Computed values

PBEsol+DMFT run on MoPd2 (Cmcm) finished: largest lasting moment of a d shell in the paramagnet = 0.136 μB, largest instantaneous moment of a d shell = 1.840 μB, mass enhancement of the quasiparticles = 1.138
PBEsol+DMFT run on Ta2Mn3Al (Cmmm), on the lattice of V2Mn3Al finished: largest lasting moment of a d shell in the paramagnet = 0.730 μB, largest instantaneous moment of a d shell = 1.985 μB, mass enhancement of the quasiparticles = 1.690
PBEsol+DMFT run on half-Heusler TiPtGe (F-43m) finished: largest lasting moment of a d shell in the paramagnet = 0.000 μB, largest instantaneous moment of a d shell = 1.572 μB
PBEsol+DMFT run on CaRhAs (P2_13) finished: largest lasting moment of a d shell in the paramagnet = 0.038 μB, largest instantaneous moment of a d shell = 1.100 μB, mass enhancement of the quasiparticles = 1.057
PBEsol+DMFT run on PtZrVTe6 (Cm) finished: largest lasting moment of a d shell in the paramagnet = 1.805 μB, largest instantaneous moment of a d shell = 2.430 μB, mass enhancement of the quasiparticles = 2.828
PBEsol+DMFT run on Mn3FePt2 (P4/mmm), on the lattice of Mn3FeNi2 finished: largest lasting moment of a d shell in the paramagnet = 3.546 μB, largest instantaneous moment of a d shell = 3.707 μB
PBEsol+DMFT run on Cr3Ge (Pm-3n), -1% uniaxial strain along [111] finished: largest lasting moment of a d shell in the paramagnet = 0.170 μB, largest instantaneous moment of a d shell = 1.953 μB, mass enhancement of the quasiparticles = 1.281
PBEsol+DMFT run on Ti3Cu4 (I4/mmm), -2.4% uniaxial strain along [001] finished: largest lasting moment of a d shell in the paramagnet = 0.354 μB, largest instantaneous moment of a d shell = 1.694 μB, mass enhancement of the quasiparticles = 1.321
PBEsol+DMFT run on Ag4MoTe4 (I-42m) finished: largest lasting moment of a d shell in the paramagnet = 1.721 μB, largest instantaneous moment of a d shell = 2.373 μB
PBEsol+DMFT run on CrV3P4 (Pm) finished: largest lasting moment of a d shell in the paramagnet = 0.354 μB, largest instantaneous moment of a d shell = 1.985 μB, mass enhancement of the quasiparticles = 1.331
PBEsol+DMFT run on MnCo2Zn3 (Cmmm) finished: largest lasting moment of a d shell in the paramagnet = 3.122 μB, largest instantaneous moment of a d shell = 3.326 μB
PBEsol+DMFT run on Ti2Co4CuRh (P4/mmm), at 10 GPa finished: largest lasting moment of a d shell in the paramagnet = 0.298 μB, largest instantaneous moment of a d shell = 1.621 μB, mass enhancement of the quasiparticles = 1.497
PBEsol+DMFT run on CoPd (Pmma), -3% biaxial strain in the (001) plane finished: largest lasting moment of a d shell in the paramagnet = 1.534 μB, largest instantaneous moment of a d shell = 1.856 μB, mass enhancement of the quasiparticles = 4.033
PBEsol+DMFT run on W5Co (Cmmm) finished: largest lasting moment of a d shell in the paramagnet = 1.023 μB, largest instantaneous moment of a d shell = 1.658 μB, mass enhancement of the quasiparticles = 2.120
PBEsol+DMFT run on TiPdPb (F-43m) finished: largest lasting moment of a d shell in the paramagnet = 0.016 μB, largest instantaneous moment of a d shell = 1.648 μB
PBEsol+DMFT run on PtNi (Pmmn) finished: largest lasting moment of a d shell in the paramagnet = 0.342 μB, largest instantaneous moment of a d shell = 1.061 μB, mass enhancement of the quasiparticles = 1.700
PBEsol+DMFT run on Mo2CrRuN4 (P3m1), P3m1 order with 9% unlike pairs finished: largest lasting moment of a d shell in the paramagnet = 1.113 μB, largest instantaneous moment of a d shell = 2.147 μB, mass enhancement of the quasiparticles = 1.813
PBEsol+DMFT run on TaRuCoAl (Pmmm) finished: largest lasting moment of a d shell in the paramagnet = 0.438 μB, largest instantaneous moment of a d shell = 1.454 μB, mass enhancement of the quasiparticles = 1.529
PBEsol+DMFT run on Ca2NdRuO6 (Fm-3m) finished: largest lasting moment of a d shell in the paramagnet = 2.393 μB, largest instantaneous moment of a d shell = 2.706 μB
PBEsol+DMFT run on Co2AlSn2 (P-3m1) finished: largest lasting moment of a d shell in the paramagnet = 0.074 μB, largest instantaneous moment of a d shell = 1.322 μB, mass enhancement of the quasiparticles = 1.286
PBEsol+DMFT run on Hf4FeGa (P4/mcc) finished: largest lasting moment of a d shell in the paramagnet = 0.150 μB, largest instantaneous moment of a d shell = 1.718 μB, mass enhancement of the quasiparticles = 1.048
PBEsol+DMFT run on MgCu5S5Se (P3m1), -1.5% biaxial strain in the (0001) plane finished: largest lasting moment of a d shell in the paramagnet = 0.038 μB, largest instantaneous moment of a d shell = 0.569 μB, mass enhancement of the quasiparticles = 1.037
PBEsol+DMFT run on WV4 (I4/m) finished: largest lasting moment of a d shell in the paramagnet = 0.279 μB, largest instantaneous moment of a d shell = 1.888 μB, mass enhancement of the quasiparticles = 1.285
PBEsol+DMFT run on Cs2LiRuC6N6 (Fm-3m) finished: largest lasting moment of a d shell in the paramagnet = 0.747 μB, largest instantaneous moment of a d shell = 1.522 μB